Calculated properties

When RhIr₂V [P4/mmm, tetragonal] ((110) in-plane biaxial strain of +1%) is calculated with HSE (remark: without LO-TO splitting), the highest zone-center phonon frequency is 230 cm⁻¹.

We ran rev-vdW-DF2 on RuLaSrBaO₆ [R3, rhombohedral] (+1.5% [112̄0] uniaxial strain) (remark: not the ground state) and found that its largest spin moment on one atom is 1.948 μB.

We ran r²SCAN on Ga₄InN₅ [I4̄m2, tetragonal] and found that its lowest optical phonon at the zone centre (negative if imaginary) is 98.76 cm⁻¹, its mean electronic relative permittivity is 6.056 and its long-wavelength refractive index (mean over directions) is 2.461.

We ran r²SCAN on Ga2AlN2Sb [P3m1] (remark: without LO-TO splitting) and found that its highest zone-center phonon frequency is 684 cm⁻¹.

We ran r²SCAN on GaScRb₂Br₆ [R3̄, rhombohedral] (remark: doubtful) and found that its hole mass (harmonic mean over directions) is 0.834 m_e.

When Al₂GaHf [Fmmm, orthorhombic] is calculated with MS-PBEl, the density of states within about 0.4 eV of the Fermi level is 0.302 states/eV per atom.

We ran r²SCAN on Co₄NiTi [F4̄3m, cubic] (at the lattice parameters of TiIrCo₄) (remark: doubtful) and found that its density of states within about 0.2 eV of the Fermi level is 1.125 states/eV per atom, its spin polarisation near the Fermi level is -61.83 % and its largest spin moment on one atom is 1.839 μB.

When SnTi₂S₃Se₃ [P3m1, trigonal] is calculated with rVV10, the lowest optical phonon at the zone centre (negative if imaginary) is 23.16 cm⁻¹.

When HfSnPtSe6 [R3] (at 3 GPa) is calculated with rVV10, the calculated band gap is 0.00 eV.

When AlInSeS [P3m1, trigonal] is calculated with LDA, the volume is 24.3 Å³ per atom.

When Ga₂Si₂O₇ [Fd3̄m, cubic] is calculated with GGA-PBEsol, the Poisson's ratio (Hill average) is 0.377, the longitudinal speed of sound in a polycrystal is 8.094 km/s, the transverse speed of sound in a polycrystal is 3.594 km/s and the elastic Debye temperature is 588.1 K.

We ran r²SCAN on V₃C₂N [Immm, orthorhombic] ((001) in-plane biaxial strain of +1%) (remark: without LO-TO splitting) and found that its highest zone-center phonon frequency is 688 cm⁻¹.

When ZnCuAuHf [F4̄3m, cubic] is calculated with LDA, the density of states within about 0.2 eV of the Fermi level is 0.330 states/eV per atom and the mean Fermi velocity is 6.060 10⁵ m/s.

We ran r²SCAN+D3(BJ) on BiSb3S4Te2 [Cm] and found that its volume is 27.5 Å³ per atom.

When Al₄PAsSb₂ [P4̄m2, tetragonal] is calculated with r²SCAN, the volume is 25.3 Å³ per atom.

We ran PET-OMat-S (machine-learned potential) on InNaS₂ [P3̄m1, trigonal] and found that its shear modulus (Hill average) is 24.08 GPa, its Young's modulus (Hill average) is 61.14 GPa, its elastic constant C11 is 96.12 GPa, its elastic constant C12 is 37.51 GPa, its elastic constant C13 is 14.43 GPa and its elastic constant C33 is 79.73 GPa.